Simulation summary

HSE06 run on Ca1 H6 Ru1 Tb1 (F-43m, no. 216) (remark: 4f levels left out) finished: calculated energy gap = 0.00 eV
HSE06 run on Y2Ti2O7 (yttrium dititanate) (P2_1/c, no. 14) finished: calculated direct band gap = 5.66 eV
r2SCAN run on In5 La3 O12 (Pm, no. 6), (12-1)-oriented surface finished: γ_surf = 1.11 J/m2
HSE06 run on ZnSiAsP (I212121) finished: Nv*K* for holes (HSE06) = 1.0, mh* in the lightest direction (HSE06) = 0.43 m0, HSE06 hole effective mass along the heaviest direction = 0.52 m0, minimum vertical separation between the two highest valence bands near the VBM (HSE06) = 0.02 eV, assured hole complexity factor calculated with the HSE06 hybrid functional = 1.0, assured hole DOS mass mdh calculated with the HSE06 hybrid functional = 0.48 m0
an optimally tuned hybrid (PBE-based) run on β-silicon nitride (P6_3/m, no. 176) finished: calculated energy difference ΔEg between the smallest direct and fundamental band gaps using the optimally tuned (OT) hybrid = 0.24 eV, tuned short-range exact-exchange mixing parameter = 30.9 %, WF spread Ω for the orbital used to tune the hybrid = 1.21 Å²
r2SCAN+rVV10 run on stannite CuZn2InS4 finished: calculated density = 4.51 g/cm³, energy relative to competing phases = 5 meV per atom, cohesive energy per atom = 3.59 eV/atom
r2SCAN run on Ga2 Ni3 Tm1 (P6/mmm, no. 191) finished: bulk elastic modulus = 144 GPa
r2SCAN run on Mg4 S1 Se2 Te1 (P-4m2, no. 115) finished: modulus of rigidity (G) = 17 GPa, Young's modulus = 45 GPa